According to B3LYP, S3 Se1 Sn1 Zr1 [P3m1] has a calculated widest band gap in the vicinity of the Fermi level of 1.615 eV and a calculated energy separation between the highest filled and lowest empty states of 1.615 eV.
According to DFT-PBEsol, a fluorite CdF2(111) slab [Fm-3m] (d_slab = 19.0 Å) has a conduction band minimum below the vacuum level of 5.4 eV. Measurements on CdF2 (fluorite, Fm-3m) find an electron affinity of 4 eV (single crystal, photoemission yield).